First-principles data

## CuGaO₂ in R3m, uniaxial strain ∥ [11̄00]: -0.5%
MACE-MPA-0 (machine-learned potential) results
energy relative to the unstrained cell: 0.091 meV/atom
uniaxial stress, positive in tension: -0.454 GPa

## ordered W₀.₅Mo₀.₅Te₂, freestanding sheet, biaxial in-plane strain ε = -0.8%
hybrid DFT (HSE06) results
theoretical smallest direct gap: 1.613 eV

## ordered ScGa₀.₅Al₀.₅O₃ in Cm
WC results
theoretical band gap: 3.90 eV

## TiGa₂AlP₄ in Pm, lattice parameters set to InGa₂AlP₄ values
DFT-PBE results
mean distance to the nearest neighbour: 2.425 Å
mean distance from the Ti site to its 4 nearest neighbours: 2.444 Å

## CoNiAl₂ in P2/m, (010) biaxial strain, ε = +1.5%
MACE-MPA-0 (machine-learned potential) results
energy relative to the unstrained cell: 4.688 meV/atom
mean in-plane stress, positive in tension: 4.010 GPa

## HfNbO4 in P-4m2, on the lattice of HfTiO4
LAK results
theoretical band gap: 0.00 eV

## HfO₂ in P4₂/nmc
revPBE results
remark: doubtful: it includes the strain energy of another functional's geometry
formation energy: -3.22 eV/atom
measured: HfO2 (phase not stated): formation enthalpy -1136 kJ/mol, or -3.925 eV/atom

## ordered AlP₀.₅As₀.₅ in P3m1, under an applied pressure of 1 GPa
DFT-PBE results
volume: 21.9 Å³/atom